4H-SiC (P63mc), interstitial N, 4H polytype, charge +2, spin 1/2, about Cs symmetry by HSE06 hybrid DFT → net spin on all the C atoms 0.37 electrons, net spin on all the N atoms 0.47 electrons, net spin on all the Si atoms 0.16 electrons